PBEsol run on Au-Ag compound AuAg3 (No. 63), (001) surface, 9.4 Å slab finished: density of states within about 0.2 eV of the Fermi energy = 0.241 states/eV per atom
PBEsol+D3(BJ) run on Al2PAs (No. 187) finished: density of states within about 0.2 eV of the Fermi energy = 0.219 states/eV per atom, mean magnitude of the group velocity on the Fermi surface = 5.536 10⁵ m/s
HSE06 run on Ba-Cu-Al compound BaCu2Al (No. 59), (010) surface, 6.9 Å slab (remark: doubtful) finished: density of states within about 0.2 eV of the Fermi energy = 0.471 states/eV per atom
HSE06 run on Gd-Cu-Ga compound GdCuGa3 (No. 107), (100) surface, 8.2 Å slab finished: density of states within about 0.2 eV of the Fermi energy = 0.351 states/eV per atom, electron spin polarization in an energy window around EF = -15.70 %, largest single-site spin moment (m_max) = 7.152 Bohr magnetons